DFT results

At the LAK on r²SCAN geometries level, diamond (Fd-3m) with Tl on 1.56% of the C sites (2.8×10²¹ cm⁻³) (periodic array of neutral dopants, at the undoped r2SCAN lattice, no spin-orbit coupling) (remark: not checked against measurements) shows a shift of the conduction band edge on doping (aligned at the host's cores) of 0.027 eV, a spectral weight kept by the conduction band edge of 86 %, a share of the conduction band edge on Tl of 2.9 % and a spin splitting of the conduction band edge (minority minus majority) of 0.019 eV.

At the r²SCAN+rVV10 level, the etch step (*O)SiCl3 + HF(g) → *OH + SiCl3F(g) (HF breaking the last Si-O back bond; once the site has reacted with 2 HCl) on α-cristobalite SiO$_{2}$(101) slab terminated by 4.9 single Si–OH groups per nm² of surface (1.63 nm² cell) shows a theoretical gap of the thin slab with its surface states (before the step) of 6.62 eV and a theoretical gap of the thin slab with its surface states (after the step, with any gaseous product gone) of 6.68 eV.